[r2SCAN meta-GGA] clathrate-I Ge(211) slab: E_surf = 0.93 J m⁻²; vs measured: Ge (Fd-3m): surface energy = 1.06 J/m² ({111} implied)